| formula | space group | lab value | functional | optical birefringence | refractive index n |
|---|---|---|---|---|---|
| rhombohedral Pd2Se3Tl | R-3m | - | r2SCAN, of the electrons alone, at long wavelengths | 0.505 | 4.130 |
| KB2PO6 | Cc | - | r2SCAN, of the electrons alone, at long wavelengths | 0.055 | 1.485 |
| monoclinic As2ReRhTe2 | Pc | - | r2SCAN, of the electrons alone, at long wavelengths | 0.466 | 4.751 |
| orthorhombic GeS (germanium monosulfide) | Cmcm | GeS (Pnma): refractive index = 3.48 (at 589 nm) | r2SCAN, of the electrons alone, at long wavelengths | 1.858 | 4.380 |